Simulation summary

Formula	System	Theory	Remark	Result
CH<sub>3</sub>CHC* → CH<sub>2</sub>CHC* + H* on Mo(321)	-	harmonic transition-state theory on r2SCAN+rVV10//rev-vdW-DF2	the same calculation in rev-vdW-DF2 missed its lab check on barriers	log10 of the forward rate constant in s⁻¹ (200 °C) 11.8; log10 of the forward rate constant in s⁻¹ (300 °C) 12.0; log10 of the forward rate constant in s⁻¹ (400 °C) 12.2; log10 of the backward rate constant in s⁻¹ (300 °C, per site at unit coverages) 3.4
the reaction O2* → 2 O* on Rh(111) precovered with 1.3 acac per nm²	1.57 nm² cell, acac: acetylacetonate	harmonic transition-state theory on RPBE//rev-vdW-DF2	-	log10 of the forward rate constant in s⁻¹ (200 °C) 12.2; log10 of the forward rate constant in s⁻¹ (300 °C) 12.4; log10 of the forward rate constant in s⁻¹ (400 °C) 12.5; log10 of the backward rate constant in s⁻¹ (300 °C, per site at unit coverages) -9.1
TiCl<sub>2</sub>* + H* → TiCl* + HCl* on Si-terminated C54-TiSi<sub>2</sub>(111)	-	harmonic transition-state theory on optB88-vdW//rev-vdW-DF2	the same calculation in rev-vdW-DF2 missed its lab check on barriers	log10 of the forward rate constant in s⁻¹ (200 °C, per site at unit coverages) -1.8; log10 of the forward rate constant in s⁻¹ (300 °C, per site at unit coverages) 0.8; log10 of the forward rate constant in s⁻¹ (400 °C, per site at unit coverages) 2.7; log10 of the backward rate constant in s⁻¹ (300 °C, per site at unit coverages) 10.3
the reaction Ru(CH2CHCHCH2)(PhEt)* + O* → Ru(CH2CHCHCH2)* + cyclo[C(CH2CH3)CH(O)CHCHCHCH]* on Ru(10-15)	PhEt: ethylbenzene	harmonic transition-state theory on r2SCAN+rVV10//rev-vdW-DF2	the same calculation in rev-vdW-DF2 missed its lab check on barriers; the path may rise further; a much lower path may exist; only an estimate, as no saddle converged	log10 of the forward rate constant in s⁻¹ (200 °C, per site at unit coverages) -23.7; log10 of the forward rate constant in s⁻¹ (300 °C, per site at unit coverages) -17.9; log10 of the forward rate constant in s⁻¹ (400 °C, per site at unit coverages) -13.8; log10 of the backward rate constant in s⁻¹ (300 °C, per site at unit coverages) -18.2
Si<sub>2</sub>H<sub>6</sub>(a) → SiH<sub>3</sub>SiH<sub>2</sub>(a) + H(a) on the Si-terminated (112) face of the tetragonal polymorph of MoSi<sub>2</sub>	-	harmonic transition-state theory on rev-vdW-DF2	this method missed its lab check on barriers	log10 of the forward rate constant in s⁻¹ (200 °C) 8.3; log10 of the forward rate constant in s⁻¹ (300 °C) 8.9; log10 of the forward rate constant in s⁻¹ (400 °C) 9.4; log10 of the backward rate constant in s⁻¹ (300 °C, per site at unit coverages) -0.4; log10 of the reaction probability per collision from the gas (300 °C) -3.1
the reaction CCHCHC(C)O* → CCHCHCO* + C* on Ir(211)	-	harmonic transition-state theory on r2SCAN+rVV10//rev-vdW-DF2	the same calculation in rev-vdW-DF2 missed its lab check on barriers; the barrier may be far too high, as the path may not begin at the reactant's lowest pose	log10 of the forward rate constant in s⁻¹ (200 °C) -4.6; log10 of the forward rate constant in s⁻¹ (300 °C) -1.3; log10 of the forward rate constant in s⁻¹ (400 °C) 1.0; log10 of the backward rate constant in s⁻¹ (300 °C, per site at unit coverages) -2.9
surface reaction RhCl(PF₃)₂* → Rh(PF₃)₂* + Cl* on the Si-terminated MnP-type RhSi(011) surface (axes b < a < c)	-	harmonic transition-state theory on r2SCAN+rVV10//rev-vdW-DF2	the same calculation in rev-vdW-DF2 missed its lab check on barriers; the barrier may be too low, as DFT didn't follow the whole path; it probably has a faster way to split	log10 of the forward rate constant in s⁻¹ (200 °C) 5.5; log10 of the forward rate constant in s⁻¹ (300 °C) 6.7; log10 of the forward rate constant in s⁻¹ (400 °C) 7.6; log10 of the backward rate constant in s⁻¹ (300 °C, per site at unit coverages) 1.7; log10 of the reaction probability per collision from the gas (300 °C) 0.0
the reaction dmap* + H2O* → Hdmap* + OH* on Cu(111)	Hdmap: 1-dimethylamino-2-propanol, dmap: 1-dimethylamino-2-propoxide	harmonic transition-state theory on rev-vdW-DF2	this method missed its lab check on barriers	log10 of the forward rate constant in s⁻¹ (200 °C, per site at unit coverages) 9.1; log10 of the forward rate constant in s⁻¹ (300 °C, per site at unit coverages) 9.4; log10 of the forward rate constant in s⁻¹ (400 °C, per site at unit coverages) 9.6; log10 of the backward rate constant in s⁻¹ (300 °C, per site at unit coverages) 12.6
reaction AlH(N(CH3)2)2* → AlH(N(CH3)2)* + N(CH3)2* on Al/Ni-terminated NiAl(110)	-	harmonic transition-state theory on rev-vdW-DF2	this method missed its lab check on barriers	log10 of the forward rate constant in s⁻¹ (200 °C) 1.8; log10 of the forward rate constant in s⁻¹ (300 °C) 3.9; log10 of the forward rate constant in s⁻¹ (400 °C) 5.4; log10 of the backward rate constant in s⁻¹ (300 °C, per site at unit coverages) 9.3; log10 of the reaction probability per collision from the gas (300 °C) 0.0